Simulation summary

Within r2SCAN+rVV10//rev-vdW-DF2, the formation of CH3O* and H* from CH3OH* on the Ru(0001) slab with Cp preadsorbed at a surface density of 1.3 nm⁻² (1.59 nm² surface supercell) (remark: the same calculation in rev-vdW-DF2 missed its lab check on clean surfaces' barriers; the clean surface's cell may differ in width) is found to have an energy of the transition state less that on the clean surface, both relative to the gas of -0.05 eV.

the reaction HCHO* → CH2* + O* on Ir(111) precovered with 1.9 (MeCp) per nm² (1.61 nm² cell) was studied in RPBE//rev-vdW-DF2 (remark: the clean surface's cell may differ in width), where its energy of the transition state less that on the clean surface, both relative to the gas equals 0.25 eV.

the reaction N2H4* → 2 NH2* on Rh(111) precovered with 1.3 hfac per nm² (1.57 nm² cell, hfac: hexafluoroacetylacetonate) was studied in optB88-vdW//rev-vdW-DF2 (remark: the same calculation in rev-vdW-DF2 missed its lab check on clean surfaces' barriers; the clean surface's cell may differ in width), where its energy of the transition state less that on the clean surface, both relative to the gas equals -0.41 eV.

Within rev-vdW-DF2, the elementary step SiH3N(CH3)2* → SiH2N(CH3)2* + H* on the Co/Si-terminated CoSi(100) surface precovered by 3.2 Me-amd nm⁻² (1.56 nm² cell, Me-amd: N,N'-dimethylacetamidinate) (remark: this method missed its lab check on clean surfaces' barriers; the layer has a lower arrangement that the search missed; the clean surface's cell may differ in width) is found to have an energy of the transition state less that on the clean surface, both relative to the gas of 1.66 eV.

Within RPBE//rev-vdW-DF2, the reaction N2H4* → 2 NH2* on Mo(110) precovered with 4.5 N(CH3)2 per nm² (1.12 nm² cell) (remark: the barrier may be too high, as the path starts above the reactants' lowest state; the layer rearranges into a higher form than its reference, and a lower one may exist) is found to have an energy of the transition state less that on the clean surface, both relative to the gas of 2.04 eV.